Calculated properties

InGaZnO4 (P2/m), Al on Ga's site next to interstitial F, Ga and Zn ordered in rows, charge 0, spin 1/2, about C1 symmetry, nucleus: In with 6 O at 2.14 to 2.25 Å, 4.94 Å from the atom with the most spin
functional: HSE06
remark: the isotropic part lacks core polarization
¹¹⁵In hyperfine A-tensor eigenvalue with the smallest absolute value: -5.72 MHz
A(¹¹⁵In) principal value (second largest in magnitude): -6.39 MHz
¹¹⁵In hyperfine A-tensor eigenvalue with the largest absolute value: -6.47 MHz

bixbyite In2O3, chromium on the indium site (CrIn), charge 0, spin 3/2, on the In site with 6 O at a mean 2.18 Å, about S6 symmetry, nucleus: In with 6 O at 2.13 to 2.24 Å, 3.81 Å from the atom with the most spin, mean of 6 alike
functional: HSE06
remark: the isotropic part lacks core polarization
¹¹⁵In hyperfine A-tensor eigenvalue with the smallest absolute value: 9.95 MHz
A(¹¹⁵In) principal value (second largest in magnitude): 10.1 MHz
¹¹⁵In hyperfine A-tensor eigenvalue with the largest absolute value: 11.5 MHz

InP, native phosphorus interstitial (P_i), charge +2, spin 1/2, about C3v symmetry, nucleus: In with 5 P at 2.50 to 2.91 Å, 2.91 Å from the atom with the most spin, mean of 3 alike
functional: HSE06
remark: this charge is never the stable one; the isotropic part lacks core polarization
¹¹⁵In hyperfine A-tensor eigenvalue with the smallest absolute value: 82.5 MHz
A(¹¹⁵In) principal value (second largest in magnitude): 85.8 MHz
¹¹⁵In hyperfine A-tensor eigenvalue with the largest absolute value: 88.6 MHz